Computed values

HSE run on ZnSiSbAs (space group I212121) finished: shear modulus (Hill average) = 39.63 GPa, Young's modulus (Hill average) = 98.59 GPa, Poisson's ratio (Hill average) = 0.244, longitudinal speed of sound in a polycrystal = 4.883 km/s, transverse speed of sound in a polycrystal = 2.842 km/s, elastic Debye temperature = 323.0 K
r²SCAN run on iron diindium tetrasulfide (space group I-42m, tetragonal), neutral point defect v(Fe), simulation box of 35 atoms finished: mean outward shift of the defect site's first shell of neighbours = -0.004 Å, largest shift of a host atom = 0.125 Å
PBEsol+SOC run on SnTiBa2O6 (space group Pmm2, orthorhombic) finished: calculated widest gap near the Fermi level = 2.166 eV, calculated gap between filled and empty levels = 2.166 eV
DFT-LDA run on Ir2TaScCa (100) (space group I-4m2, tetragonal), 6.5 Å thin film (remark: doubtful: it includes the strain energy of another functional's geometry) finished: surface energy = 1.80 J/m²
r²SCAN+SOC run on Al4Fe8U (space group C2/m, monoclinic) (remark: doubtful) finished: density of states within about 0.4 eV of the Fermi level = 0.748 states/eV per atom, largest spin moment on one atom = 2.443 μB, largest orbital moment on one atom, in size = 0.961 μB
GGA-PBEsol run on Pt3PdSe8 (space group R-3, rhombohedral) finished: calculated band gap = 0.00 eV
HSE run on L12 Pd3Ti (space group Pm-3m, cubic), point defect As(Pd), on 1 of 24 sublattice sites finished: density of states within about 0.4 eV of the Fermi level = 0.584 states/eV per atom
HISS run on HPbOI (space group C2/m, monoclinic), free-standing 2D crystal, thickness of 2 layers finished: ionization energy = 6.48 eV
r²SCAN run on CoPTe (space group Pbca, orthorhombic) finished: volume = 16.9 Å³ per atom
HISS run on ordered In0.5Ga0.5S (001) (space group C2/c, monoclinic), 11.9 Å thin film (remark: doubtful: it includes the strain energy of another functional's geometry) finished: surface energy = 0.45 J/m²
r²SCAN+SOC run on PtCaSiGe2 (space group I4mm, tetragonal), point defect Cd(Ca), on 1 of 5 sublattice sites finished: substitution energy = 3.35 eV
PET-OMat-S (machine-learned potential) run on GaRh2YSi (space group P4/nmm, tetragonal) finished: bulk modulus = 139 GPa